First-principles data

Ba2BiPuO6 (C2/m, No. 12); DFT-r2SCAN; minimum Pu–O interatomic distance: 2.14 angstrom; minimum Bi–O interatomic distance: 2.33 angstrom; minimum Ba–O interatomic distance: 2.68 angstrom
SrZrV2O8 (C2/m, No. 12); DFT-r2SCAN; single-crystal elastic constant C11: 69.5 GPa; single-crystal elastic constant C12: 42.0 GPa; single-crystal elastic constant C13: 28.3 GPa; single-crystal elastic constant C22: 162 GPa; single-crystal elastic constant C23: 56.0 GPa; single-crystal elastic constant C33: 109 GPa
Ta7Mo (Cmmm); DFT-r2SCAN; interband ε2 at 3 eV: 17; interband ε2 at 5 eV: 15
KPaTiO5 (C2/c, No. 15); DFT-r2SCAN; K 3p electron count per atom (filled states): 6.0; barycentre of the filled part of the K 3p band referenced to the valence band edge Ev: -11.08 eV; Pa 6d electron count per atom (filled states): 1.6; barycentre of the filled part of the Pa 6d band referenced to the valence band edge Ev: -2.77 eV; Pa 5f electron count per atom (filled states): 1.5; barycentre of the filled part of the Pa 5f band referenced to the valence band edge Ev: -1.60 eV
Nb6MoIr (Amm2, No. 38); DFT-r2SCAN; single-crystal elastic constant C11: 313 GPa; single-crystal elastic constant C12: 140 GPa; single-crystal elastic constant C13: 193 GPa; single-crystal elastic constant C22: 362 GPa; single-crystal elastic constant C23: 135 GPa; single-crystal elastic constant C33: 320 GPa
Pt2NiGa (P4/mmm, No. 123); DFT-r2SCAN; saturation magnetisation μ_0M_s: 0.19 T; spin polarisation at the Fermi level: -52 %
AuSb (Fm-3m, No. 225); DFT-r2SCAN; Au-5d N(EF) per eV per Au atom: 0.13; Sb-5s N(EF) per eV per Sb atom: 0.034; Sb-5p N(EF) per eV per Sb atom: 0.66
ZrGe2O6 (P-31m, No. 162); DFT-r2SCAN; Vzz(Zr): -4.59 ×10²¹ V/m²; EFG asymmetry parameter η at the Zr site: 0.00; magnitude of CQ(Zr): 19.6 MHz; highest Zr NQR frequency: 5.87 MHz; Vzz(Ge): 1.48 ×10²¹ V/m²; EFG asymmetry parameter η at the Ge site: 0.00